Simulation summary

Calculations on a neutral B$_{\mathrm{Ni}}$ center (12-fold site) in Ni$_6$BSi$_2$ [P31m] (27-atom cell, from the pure elements) with DFT (LDA) (remark: doubtful: it includes the strain energy of another functional's geometry) yield a formation energy of 1.58 eV.
Calculations on a neutral Zn-on-Cd antisite (site 2 of 2) in Mg2Cd2Zn3S7 [P1] (28-atom cell, from the pure elements) with DFT-HSE06 yield a formation energy of -0.35 eV.
With r²SCAN+D3(BJ)-ATM, we obtain for a neutral Ta$_{\mathrm{Nb}}$ center (site 2 of 4) in ordered Ta$_{0.375}$Nb$_{0.625}$P [Amm2] (32-atom cell, from the pure elements) a formation energy of 0.16 eV.
Calculations on a neutral H$_{\mathrm{i}}$ center in TiSn$_2$PtS$_8$ [P2/m] (24-atom cell, from the pure elements) with optB86b-vdW (remark: doubtful: it includes the strain energy of another functional's geometry) yield a formation energy of 0.07 eV.
Calculations on a neutral Sb-on-Pd antisite (site 2 of 3) in Pd5Cu2Sb [Fmmm] (32-atom cell, from the pure elements) with DFT-PBEsol yield a formation energy of 0.24 eV.
With DFT-PBEsol, we obtain for a neutral Li interstitial in Ga2NP [Cm] (24-atom cell, from the pure elements) a formation energy of 0.26 eV.
Calculations on a neutral Rh$_{\mathrm{Sc}}$ center in LaScRhSi$_2$ [I$\bar{4}$m2] (25-atom cell, from the pure elements) with SevenNet-0 (machine-learned potential) yield a formation energy of -0.61 eV.
With DFT (LDA), we obtain for a neutral Pd-on-Ga antisite in RhPdGa [I4mm] (27-atom cell, from the pure elements) (remark: doubtful: it includes the strain energy of another functional's geometry) a formation energy of 1.70 eV.